| Compound | Space group | Case | Functional | Remark | Result |
|---|---|---|---|---|---|
| Al8PAs3Sb4 | No. 5 | uniaxially strained by +0.75% along [010] | r2SCAN meta-GGA | - | volume 26 Å³/atom |
| HfVRuNi | P4mm | on the lattice of HfTiRuNi | r2SCAN meta-GGA | - | electronic DOS in a window of about ±0.2 eV centered on the Fermi energy 0.787 states/eV per atom; Fermi-surface average of vF 2.674 10⁵ m/s; spin polarization ratio near the Fermi energy 9.51 %; largest on-site spin moment 1.544 μ_B |
| C8H20Cu2I2N4S4 | No. 2 | under biaxial strain of -0.75% in the (010) plane | SOGGA | - | calculated band-gap energy 2.0 eV |
| CdZnCu2La2 | No. 164 | - | HSE06 hybrid DFT | doubtful: it includes the strain energy of another functional's geometry | E_form -0.3 eV atom⁻¹ |